Computed values

Crystal & System & Method & Rh 5s contribution to the orbital occupied by the extra electron at the optimized anion geometry [%] & Rh 4d contribution to the orbital occupied by the extra electron at the optimized anion geometry [%] & Si 3p contribution to the orbital occupied by the extra electron at the optimized anion geometry [%] & Root-mean-square radius of the excess electron's orbital at the optimized anion geometry [Å] \\
\hline
gaseous Rh(SiH3) & name: (silyl)rhodium & ωB97M-V//ωB97X-D3(BJ) & 45 & 41 & 13 & 1.9 \\